First-principles data

With r²SCAN+rVV10, we obtain for oxygen replacing nitrogen (site 2 of 3) in hafnium zirconium nitride (Hf3Zr4N7) (space group R3, #146) (1 in 14) (remark: doubtful) a ΔE_sub of -1.3 eV. With DFT-PBEsol, we obtain for the Mn-Pt-Ni compound Mn2PtNi3 (space group P2/m, #10) (remark: doubtful: it relaxed to a cell whose proportions differ from the given one's by over 8%) a magnetization M of 1.4 μ_B/atom. With vdW-DF2, we obtain for the (100) surface of ordered Ta0.5Nb0.5W3 (space group Imm2, #44) (7.9 Å film) a WF of 3.8 eV. Calculations on the (001) surface of zirconium iron silicide (ZrFe4Si2) (space group P4_2/mnm, #136) (9.2 Å film) with PET-OMat-S (machine-learned potential) yield a surface energy σ of 2.5 J/m².